DFT results

Task: estimate the r2SCAN result for monoclinic scandium selenide (Sc<sub>3</sub>Se<sub>4</sub>) [C2/m].
Answer: heat of formation -2.0 eV per atom

Task: estimate the r²SCAN+U ΔSCF, scaled to measurement result for Ca2SiSe4 [Pnma].
Answer: estimated energy of the first Ce³⁺ 4f–5d absorption band 2.54 eV

Q: What does r2SCAN give for delafossite YCuO<sub>2</sub> [R-3m]?
A: The magnetic moment is 0.0 μB per atom.

Task: estimate the r2SCAN result for monoclinic zinc rhodium oxide (Zn<sub>15</sub>RhO<sub>16</sub>) [Cm].
Answer: compression modulus 148 GPa

Task: estimate the HSE06 result for HgGa4As4S [Cm].
Answer: calculated minimum direct band gap 1.19 eV

Q: What does HSE06 give for tetragonal Hg<sub>2</sub>CdSeS<sub>2</sub> [I-4m2]?
A: The calculated bandgap energy is 0.6 eV.

Task: estimate the r2SCAN result for ζ-MnZn<sub>13</sub>.
Answer: calculated bandgap energy 0.0 eV

Task: estimate the r2SCAN result for orthorhombic ordered Sr<sub>0.5</sub>Ca<sub>0.5</sub>Zn [Pmc2<sub>1</sub>].
Answer: theoretical density 3.71 g/cm3, signed distance to the hull of all other phases (positive above) 19 meV per atom, E<sub>coh</sub> 1.92 eV per atom and electronic density of states at the Fermi level N(E<sub>F</sub>) 0.71 per eV per atom

Q: What does r2SCAN give for tetragonal YCu<sub>2</sub>Ga<sub>2</sub> intermetallic [P4/nmm]?
A: The theoretical density is 7.03 g/cm3, the signed distance to the hull of all other phases (positive above) is 1 meV per atom, the E<sub>coh</sub> is 4.00 eV per atom and the electronic density of states at the Fermi level N(E<sub>F</sub>) is 0.45 per eV per atom.

Q: What does HSE06 give for orthorhombic lead titanium oxide (PbTiO<sub>3</sub>) [Pbam]?
A: The calculated bandgap energy is 2.7 eV.

Q: What does r²SCAN+U give for Nb8Mo7SbO32 [Fmmm] (remark: the magnetic order is undecided)?
A: The magnetic moment is 0.1 μB per atom.

Task: estimate the r²SCAN+rVV10 result for the (11-20) face of rhombohedral lanthanum magnesium nickel oxide (La<sub>2</sub>MgNiO<sub>6</sub>) [R-3].
Answer: electron affinity χ from a semilocal functional 5.06 eV and ionisation energy I at the semilocal level 6.73 eV

Q: What does r2SCAN give for the neutral O vacancy in c-ZrO<sub>2</sub> (under oxygen-rich conditions)?
A: The energy of formation is 6.1 eV.

Q: What does evGW0 give for tetragonal K<sub>2</sub>ZnGeTe<sub>4</sub> [I-42m]?
A: The calculated bandgap energy is 1.6 eV.

Task: estimate the r2SCAN result for monoclinic ScZr<sub>3</sub>C<sub>2</sub>ON [Pm].
Answer: cell volume per atom 12 Å3/atom

Q: What does a fit to the RPA's screening (on r²SCAN's bands) give for antifluorite Mg<sub>2</sub>C?
A: The range-separation parameter of the model dielectric function is 1.24 Å⁻¹.

Task: estimate the r2SCAN result for MgP2 [Pna21].
Answer: compression modulus 59 GPa

Q: What does r²SCAN+rVV10 give for monoclinic yttrium zirconium silicide (Y<sub>2</sub>Zr<sub>3</sub>Si<sub>4</sub>) [P2<sub>1</sub>/c]?
A: The theoretical density is 5.19 g/cm3, the signed distance to the hull of all other phases (positive above) is -25 meV per atom, the E<sub>coh</sub> is 6.06 eV per atom and the electronic density of states at the Fermi level N(E<sub>F</sub>) is 0.61 per eV per atom.

Task: estimate the the study of a defect (r²SCAN, against HSE06's band edges) result for interstitial H in orthorhombic Ag<sub>3</sub>SbS<sub>4</sub> [Pmn2<sub>1</sub>].
Answer: defect formation energy (DFE) with E<sub>F</sub> at the center of the band gap, under defect-favoring growth conditions 0.95 eV

In the lab, SnO2 (P42/mnm) shows an ionisation energy of 7.9 eV.
Q: What does r2SCAN give for the (201) face of cassiterite (SnO<sub>2</sub>)?
A: The IP is 7.2 eV.

Q: What does HSE06 with spin-orbit coupling where it matters, at 300 K give for α-AgGaO<sub>2</sub> [R-3m] (carriers: holes)?
A: The density of states effective mass of holes calculated with the HSE06 hybrid functional is 5.60 m₀.

Q: What does r2SCAN give for triclinic SrCaYBiO<sub>6</sub> [P-1]?
A: The cell volume per atom is 14 Å3/atom.

Q: What does r²SCAN, harmonic give for hexagonal gallium titanium nitride (GaTi<sub>3</sub>N<sub>2</sub>) [P6<sub>3</sub>/mmc]?
A: The lowest zone-center optical phonon frequency from r2SCAN (imaginary modes shown as negative) is 83 cm⁻¹, the r2SCAN frequency of the highest-lying Γ phonon before the LO-TO correction is 567 cm⁻¹, the ω<sub>min</sub> at cell-doubling q-points (r2SCAN, negative if imaginary) is 45 cm⁻¹, the frequency of the leading phonon instability in r²SCAN (negative, 0 if no mode is unstable) is 0 cm⁻¹, the ω<sub>max</sub> (r2SCAN) is 596 cm⁻¹ and the ⟨ω<sub>ph</sub>⟩ (r2SCAN) is 339 cm⁻¹.

Task: estimate the r2SCAN result for orthorhombic Ba<sub>2</sub>GeO<sub>4</sub> [Pna2<sub>1</sub>].
Answer: cell volume per atom 17 Å3/atom